[rev-vdW-DF2//r2SCAN+rVV10] F-terminated Si(100)-(2×1), one F per dimer atom, etch step (*Si)2(*SiF)Si• + Cl2(g) → (*Si)2(*SiF)SiCl + Cl(g) (the dangling bond taking Cl from Cl2), 1.18 nm² cell (remark: not checked against measurements; other bonds change too; the path was followed in a higher electronic state; without the halogen atom's spin-orbit coupling): reaction energy (from the separated reactants to the adsorbed products, before desorption) = -3.19 eV
[optB88-vdW//rev-vdW-DF2] cyclo[CCCH₂CH₂CHCHCH₂CH₂]* → cyclo[CCCH₂CH₂CHCHCH₂CH]* + H* on Ru(0001) (remark: not checked against measurements): reaction energy (each species adsorbed separately) = -0.20 eV
[r2SCAN+rVV10//rev-vdW-DF2] WCl₅* + SiH₃* → WCl₄* + SiH₃Cl* on W(110) (remark: this method puts whole depositions too far uphill): reaction energy (each species adsorbed separately) = -0.10 eV
[RPBE//rev-vdW-DF2] formation of RhCl₂* and SiCl₄* from RhCl₃* and SiCl₃* on the Si-terminated (011) facet of MnP-type RhSi (b < a < c setting) (remark: this method puts whole depositions too far uphill): reaction energy (each species adsorbed separately) = 0.10 eV
[RPBE//rev-vdW-DF2] reaction Al(Me-amd)* → Al* + Me-amd* on Al-terminated θ-CuAl2(001), Me-amd: N,N'-dimethylacetamidinate (remark: this method puts whole depositions too far uphill): reaction energy (each species adsorbed separately) = -0.81 eV
[rev-vdW-DF2//r2SCAN+rVV10] bare Mo(110), reaction Mo(cht)(CO)3 → Mo(cht)(CO)3* (between the inhibitors; Mo(cht)(CO)3 = tricarbonyl(cycloheptatriene)molybdenum) at a full inhibitor layer of ethanol (bound by EtOH → C2H5O* + ½ H2; 5.9 per nm²), 1.54 nm² cell (remark: not checked against measurements; the inhibitors move aside, over an unknown barrier): reaction energy (from the separated reactants to the adsorbed products) = -2.15 eV
[optB88-vdW//r2SCAN+rVV10] clean copper (111) surface, reaction Ru(tmm)(CO)3 → Ru(tmm)(CO)2* + CO* (Ru(tmm)(CO)3 = tricarbonyl(trimethylenemethane)ruthenium) at a full inhibitor layer of pyridine (bound by pyridine → C5H4N* + ½ H2; 4.7 per nm²), 1.48 nm² cell (remark: not checked against measurements; a surface atom is drawn up, over an unknown barrier): reaction energy (from the separated reactants to the adsorbed products) = 1.33 eV
[r2SCAN+rVV10//rev-vdW-DF2] reaction SiH2I2* → SiHI2* + H* on Si-terminated CoSi2(111) precovered with 4.0 (Cp) per nm², 1.49 nm² cell (remark: not checked against measurements; the layer rearranges into a higher form than its reference, and a lower one may exist): reaction energy (each species adsorbed separately) = 0.18 eV
[r2SCAN+rVV10] organosilicate glass (SiCOH) with CH2 as a quarter of its bridges (modelled as Si32C16O48H32), reaction Si-C + H2 → Si-H + H-C of one molecule with one Si-C bond, at one 1.88 Å bond picked for a low transition state, with the attacked Si bonded to 1 O and 3 C, and the leaving C to 2 H and 2 Si at angles of 107°, 108° and 117° to the bond (remark: this method missed its lab check on reaction energies; the glass is a bond-switching model): reaction energy (from the free gas and the empty glass, negative if favourable) = 0.31 eV
[RPBE//rev-vdW-DF2] decomposition of adsorbed C5H5 to adsorbed cyclo[CCHCHCHCH] and adsorbed H over Ni/Si-terminated NiSi(111) (remark: not checked against measurements): reaction energy (each species adsorbed separately) = 0.14 eV
[rev-vdW-DF2] Co(CO)₂* → Co(CO)* + CO* on Co/Si-terminated CoSi(100) (remark: this method puts whole depositions too far uphill): reaction energy (each species adsorbed separately) = 0.09 eV
[r2SCAN+rVV10//rev-vdW-DF2] MoO(OH)Cl₂* dissociation to MoOCl₂* and OH* on the silicon-terminated hexagonal MoSi₂(101̄1) surface (remark: this method puts whole depositions too far uphill): reaction energy (each species adsorbed separately) = -0.89 eV
[rev-vdW-DF2//r2SCAN+rVV10] hydroxylated m-ZrO₂(1̄11) surface (4.5 bridging OH/nm²), reaction HfCp2Cl2 → Hf(C5H5)2Cl* + Cl* (HfCp2Cl2 = dichlorobis(cyclopentadienyl)hafnium), 1.33 nm² cell (remark: not checked against measurements): reaction energy (from the separated reactants to the adsorbed products, with the surface annealed) = -1.62 eV
[RPBE//rev-vdW-DF2] decomposition of adsorbed Mo(NH₂)(HF) to adsorbed Mo(NH₂) and HF over the Mo/N-terminated (001) surface of β-Mo₂N (remark: this method puts whole depositions too far uphill): reaction energy (each species adsorbed separately) = 0.27 eV
[r2SCAN+rVV10//rev-vdW-DF2] the reaction CHCHCHCCCHO* → CCHCHCCCHO* + H* on Rh(211) (remark: not checked against measurements; the slab's lower magnetic state isn't used): reaction energy (each species adsorbed separately) = -0.49 eV
[HSE06-D3(BJ)//r2SCAN+rVV10 with a CCSD(T) cluster correction] Si0.5Ge0.5(100)-(2×1), with one H on each dimer atom, etch step (*Ge)2(*SiH)GeH + Br(g) → (*Ge)2(*SiH)Ge• + HBr(g) (Br• taking H), 1.22 nm² cell (remark: not checked against measurements; one random arrangement of the alloy; without the halogen atom's spin-orbit coupling): reaction energy (from the separated reactants to the separated products) = -0.69 eV, reaction energy (from the separated reactants to the adsorbed products, before desorption) = -0.88 eV
[RPBE//rev-vdW-DF2] SiBr₂N(CH₃)₂_ads → SiBrN(CH₃)₂_ads + Br_ads on silicon-terminated TiSi₂(111) with the C54 structure (remark: not checked against measurements): reaction energy (each species adsorbed separately) = 0.11 eV
[optB88-vdW//rev-vdW-DF2] reaction HCOOH* + F* → HCOO* + HF* on the Ir(111) surface (remark: not checked against measurements): reaction energy (each species adsorbed separately) = -0.52 eV
[optB88-vdW//r2SCAN+rVV10] amorphous SiO2 with 4.1 OH per nm², reaction [C7H17NO2Si]H* + MoCl5 → [C7H17NO2Si]MoCl4* + HCl at a full inhibitor layer of (3-aminopropyl)triethoxysilane (bound by APTES + H* → SiC7H18NO2* + C2H6O; 1.4 per nm²), less one molecule per cell,, 1.45 nm² cell (remark: not checked against measurements; one patch of a glass that a learned potential made; the slab has a lower form): reaction energy (from the separated reactants to the adsorbed products) = -0.61 eV
[rev-vdW-DF2] AlF* + H* → Al* + HF* on the Al-terminated RuAl(100) surface (remark: this method puts whole depositions too far uphill): reaction energy (each species adsorbed separately) = 1.95 eV
[optB88-vdW//r2SCAN+rVV10] pristine (100) surface of TiN, reaction MoO2Br2 → MoO2Br* + Br* at a full inhibitor layer of acetylacetone (enol) (bound by Hacac → C5H7O2* + ½ H2; 3.4 per nm²), 1.78 nm² cell (remark: not checked against measurements): reaction energy (from the separated reactants to the adsorbed products) = -0.58 eV
[r2SCAN on r2SCAN+rVV10 geometries] amorphous SiCN:H with a hydrogen content of 39 at.% (simulation cell Si₃₆N₂₂C₂₈H₅₄), reaction Si-H + HBr → Si-Br + H2 of one molecule with one Si-H bond, lowest found in a search over such bonds (remark: the same calculation in r2SCAN+rVV10 missed its lab check on reaction energies; the glass is a bond-switching model): reaction energy (from the free gas and the empty glass, with the by-product removed to the gas, negative if favourable) = -0.96 eV
[optB88-vdW//rev-vdW-DF2] the reaction CH3C(C)NCHC* → CH2C(C)NCHC* + H* on Ni(111) (remark: not checked against measurements): reaction energy (each species adsorbed separately) = 0.71 eV
[r2SCAN+rVV10] clean cobalt (0001) surface, reaction MoCl5 → MoCl4* + Cl* at a full inhibitor layer of acetic acid (bound by AcOH → C2H3O2* + ½ H2; 6.8 per nm²), 1.47 nm² cell (remark: not checked against measurements; a product has no bond to the surface, and might desorb; the inhibitors move aside, over an unknown barrier): reaction energy (from the separated reactants to the adsorbed products) = -1.45 eV
[optB88-vdW//r2SCAN+rVV10] amorphous Si₃N₄ with surface densities of 4.3 NH₂ and 4.3 NH per nm², reaction N-H* + Ru(tmm)(CO)3 → N-Ru(CO)3(tmm·H)* (Ru(tmm)(CO)3 = tricarbonyl(trimethylenemethane)ruthenium) at a full inhibitor layer of butanal (bound by butanal → C4H8O*; 0.9 per nm²), 1.16 nm² cell (remark: not checked against measurements; its edge-sharing tetrahedra may be unusually reactive; one patch of a glass that a learned potential made; the slab has a lower form): reaction energy (from the separated reactants to the adsorbed products) = -0.51 eV
[rev-vdW-DF2//r2SCAN+rVV10] 4H-SiC(0001) with a monolayer of H (one on each outermost Si atom), etch step (*C)3SiH + O(g) → (*C)3Si• + OH(g) (O• taking H), 0.98 nm² cell (remark: not checked against measurements; on the hexagonally stacked one of this polytype's two terraces; other bonds change too): reaction energy (from the separated reactants to the separated products) = -0.81 eV, reaction energy (from the separated reactants to the adsorbed products, before desorption) = -2.45 eV, desorption energy of the gaseous product = 1.64 eV
[optB88-vdW//rev-vdW-DF2] the reaction AlH2(CH2CHCH2)* → AlH2* + CH2CHCH2* on Al/Rh-terminated RhAl(110) (remark: this method puts whole depositions too far uphill): reaction energy (each species adsorbed separately) = -0.11 eV
[RPBE//r2SCAN+rVV10] hydroxylated wurtzite ZnO(0001) with 5.6×10¹⁴ cm⁻² bridging OH groups, reaction OH* + aniline → NHPh* + H2O (surface group's replacement), 1.08 nm² cell (remark: not checked against measurements; the polar slab has an unscreened field; the product isn't quite the equation's): reaction energy (from the separated reactants to the separated products) = 0.89 eV, reaction energy (from the separated reactants to the adsorbed products, before desorption) = -0.07 eV, desorption energy of the gaseous product = 0.96 eV
[RPBE//rev-vdW-DF2] the reaction CH3NH2* → CH3NH* + H* on Ni-terminated δ-Ni2Si(100) (axes b < a < c) (remark: not checked against measurements): reaction energy (each species adsorbed separately) = 0.37 eV
[r2SCAN+rVV10//rev-vdW-DF2] CCHCHCHCHC* dissociation to 2 CHCHC* on the Si termination of Mo₃Si(110) (remark: not checked against measurements): reaction energy (each species adsorbed separately) = -0.68 eV
[optB88-vdW//rev-vdW-DF2] TaBr₅* + AlH₂* → TaBr₄* + AlH₂Br* on Al₃Ta(110) (Al termination) (remark: this method puts whole depositions too far uphill): reaction energy (each species adsorbed separately) = -1.66 eV
[r2SCAN+rVV10//rev-vdW-DF2] CH₃CH₂CH₂CH_ads → CH₃CH₂CH₂C_ads + H_ads on aluminum-terminated Al₃Ti(110) (remark: not checked against measurements): reaction energy (each species adsorbed separately) = 0.24 eV